[r2SCAN] In2GaBP4 in Pm, monoclinic, neutral fluorine interstitial defect (F_{i}), calculated in a cell of 32 atoms: largest displacement of a host atom = 1.498 Å
[PBEsol] Hf2PdSi2 in C2/m, (100) surface, 4.5 Å film: theoretical energy gap = 0.00 eV
[PBEsol] TiIrO4 in Pmn21, (010) surface, 9.1 Å film: surface energy = 1.00 J m-2
[r2SCAN] CsYMnBr6 in P312, trigonal (remark: doubtful): electron effective mass m* = 3.22 m_e
[MACE-MPA-0 (machine-learned potential)] Li4IrO4 in I4/m (remark: not the ground state; doubtful: it relaxed to a cell whose proportions differ from the given one's by over 8%): c44 = 36.45 GPa, Poisson's ratio (Voigt–Reuss–Hill average) = 0.331, longitudinal sound velocity vl (polycrystalline) = 4.017 km/s, transverse sound velocity vt of the polycrystalline aggregate = 2.021 km/s, Debye temperature derived from elastic moduli = 306.0 K
[r2SCAN] Au5Cu in P-62m, hexagonal: mean density of states in a window of roughly ±0.4 eV centred on EF = 0.311 states/eV per atom
[rev-vdW-DF2] Ba2Ag3Se2S2 in I4/mmm (remark: doubtful: it includes the strain energy of another functional's geometry): E_f = -1.00 eV per atom
[r2SCAN] Ti4Si5Ge3 in Cm: E_f = -0.48 eV per atom